Formula & Space group & Theory & Remark & Magnetic moment per atom [Bohr magnetons per atom] \\
\hline
ZrTi2O5 & C2/m & r2SCAN+U & - & 0.00 \\
Co$_5$Cu$_3$Be$_6$ & P4/mmm, no. 123 & PBEsol & the magnetic order is undecided & 0.11 \\
NbO(AsO$_4$) & P4/n, no. 85 & r²SCAN & - & 0.00 \\
CaFe$_4$N$_4$ & I4/m, no. 87 & r²SCAN & - & 0.00 \\
CuMg$_3$SbF$_5$ & P1, no. 1 & r2SCAN+rVV10 & - & 0.00 \\
Pd$_3$B$_2$ & Pnnm, no. 58 & r²SCAN & - & 0.00 \\
RbTlO$_2$ & Fdd2, no. 43 & r²SCAN & - & 0.00 \\
Al$_3$O$_4$ & P6$_3$/mmc, no. 194 & r²SCAN & - & 0.00 \\
CuBe4O5 & P-4m2 & r2SCAN+U & - & 0.00 \\
KSr$_2$Ni$_2$O$_6$ & P$\bar{1}$, no. 2 & r2SCANh & the magnetic order is undecided & 0.09 \\
HfSi$_3$ & Pmma, no. 51 & r²SCAN & - & 0.00 \\
OsTcTe$_4$ & P2$_1$/c, no. 14 & r²SCAN & - & 0.17 \\
chalcopyrite LiGaTe$_2$ & - & r2SCANh & - & 0.00 \\
CaB4O7 & Pmn21 & r²SCAN & - & 0.00 \\
InGe2 & Cmcm & r²SCAN & - & 0.00 \\
Zr$_3$BN$_5$ & P$\bar{6}$2m, no. 189 & r²SCAN & - & 0.00 \\
CoRu2 & P-3m1 & PBEsol & the magnetic order is undecided & 0.00 \\
Cu$_2$Pd$_3$Se$_4$ & P2$_1$/c, no. 14 & r²SCAN & - & 0.00 \\
Cs$_2$Ba$_4$Fe$_4$Sn$_3$O$_{17}$ & R32, no. 155 & HSE06 & - & 0.00 \\
half-Heusler LiMnAs & - & r2SCAN+rVV10 & - & 0.00 \\
Ti$_2$CrSn$_4$ & C2/c, no. 15 & r²SCAN & - & 0.00 \\
LiFeSi2O6 & C2 & r2SCAN+U & - & 0.00 \\
In3SbS4 & P21/m & r2SCAN+rVV10 & - & 0.00 \\
MnGa$_3$As$_4$ & P$\bar{4}$3m, no. 215 & r²SCAN & - & 0.50 \\